DFT results

According to PET-OMat-S (machine-learned potential), a two-dimensional crystal of FeNi3S4 (remark: doubtful: the cell and its end members may not have kept one structure) has a ΔE_mix vs. isostructural 2D FeS and 2D NiS of -26.88 meV atom⁻¹.